DFT results

formula	symmetry	system	functional	result
CsBa3CN5F4	P-42m	(001) facet	band alignment in G0W0 (on r2SCAN's bands)	G₀W₀ ionization energy (IE) of the lowest-energy facet 3.45 eV; EA (G0W0) -2.03 eV
Ta3AuBi12O28	P1	(01-1) facet	DFT (r2SCAN)	E_surf 0.6 J/m²
Fe4BeGeB2	I4/mcm	(001) surface, slab: large	RPBE	E_ads of COOH (RPBE) -0.83 eV; E_ads of HCOO (RPBE) -0.82 eV; difference in adsorption energies ΔΔE_ads(COOH − HCOO) at the RPBE level -0.01 eV
Ga2Ni	I4/mmm	compare: mixture	BEEF-vdW against the same mixture relaxed again	reaction energy for formation from competing phases with the BEEF-vdW functional 13 meV per atom